Simulation summary

compound & system & functional & remark & result \\
\hline
α-quartz silica & Ir atom occupying a Si lattice site (IrSi), charge -3, spin 1, about C1 symmetry, nucleus: O with 1 Si at 1.69 Å and 1 Ir at 1.91 Å, part of the defect, 1.91 Å from the atom with the most spin & PBEsol on HSE06 geometries & the ground state is unsure; the sign means little, as η is near 1 & quadrupole coupling eQVzz/h of ¹⁷O -6.06 MHz \\
β-Si3N4(0001) with 6.0 NH2 and 6.0 NH per nm² & C atom (in CH5AlN; bonded to 3 H and Al) of the adsorbed product of the step N-AlMe2* + NH3 → N-AlMe(NH2)* + CH4 (earlier: AlMe3 monomer binds at N-H and loses Me as CH4), coverage 0.67 per nm² & PBEsol ΔSCF on r2SCAN+rVV10 geometries & not checked against measurements; the product may have lower forms & core-level C 1s binding-energy shift (relative to C bonded to 3 H and Al in gaseous AlMe3) -2.06 eV \\
electron-impact ion-pair formation from gas-phase RuOI$_{2}$ giving RuOI⁺ and I⁻ & - & ωB97M-V//ωB97X-D3(BJ) & not checked against measurements; a ground state's spin is unsure; spin-contaminated & thermochemical threshold energy at 0 K 8.25 eV \\
gas-phase reaction PbI4 → PbI3 + I & - & a collision-limit estimate on ωB97M-V//PBE0-D3(BJ) & not checked against measurements & log10 of an upper bound on the high-pressure rate constant in s⁻¹ (200 °C) 2.3; log10 of an upper bound on the high-pressure rate constant in s⁻¹ (300 °C) 5.0; log10 of an upper bound on the high-pressure rate constant in s⁻¹ (400 °C) 6.9 \\
conversion of aqueous [Ni(H$_{2}$O)$_{6}$]²⁺ to [Ni(C$_{3}$H$_{5}$O$_{3}$)(H$_{2}$O)$_{4}$]⁺ with uptake of one C$_{3}$H$_{5}$O$_{3}$⁻ and loss of 2 H$_{2}$O & ligand, in any protonation state: L-lactate & ωB97M-V/SMD//B3LYP-D4 with 12 explicit outer waters & this method missed its lab check; the method's mean absolute error on like measurements is 1.8 log units & log10 of the binding constant at 25 °C 6.3; standard Gibbs energy of reaction at 25 °C -35.8 kJ/mol \\
N_O defect in a-In-Ga-O (In/Ga = 1/2) & 3-fold O site, pre-defect bonds to Ga of 1.86/1.87/2.06 Å & HISS & a learned potential made the glass; not checked against measurements, and a related check on crystals missed; a single hole may be bound too weakly; one site in one model & transition level below conduction band (+1/0) 1.78 eV; transition level below conduction band (0/-1) 1.18 eV; transition level above valence band (+1/0) 2.09 eV; transition level above valence band (0/-1) 2.69 eV \\
gaseous AlCl3(PH3)⁺ & doublet, in loosely held pieces, cation of: trichloro(phosphine)aluminium & ωB97X-D3(BJ) & DFT may falsely share the charge between the ion's pieces & Hirshfeld charge on the Al atom 0.61 e; least positive Hirshfeld charge on one Cl atom -0.11 e; most positive Hirshfeld charge on one Cl atom -0.03 e; Hirshfeld spin population on the Al atom 0.01; lowest Hirshfeld spin population on one Cl atom 0.00; highest Hirshfeld spin population on one Cl atom 0.21 \\
a free-standing (100) film of 5 cation layers cut from polar orthorhombic (Pca21) HfO2 & polar axis c, bare & r2SCAN+rVV10 & not checked against measurements & mean bond length of O bound to 2 cations (at the surface) 2.01 Å; mean Bader charge of O bound to 2 cations (at the surface) -1.27 e; mean bond length of O bound to 3 cations (at the surface) 2.07 Å; mean Bader charge of O bound to 3 cations (at the surface) -1.30 e; mean bond length of O bound to 4 cations (at the surface) 2.22 Å; mean Bader charge of O bound to 4 cations (at the surface) -1.34 e \\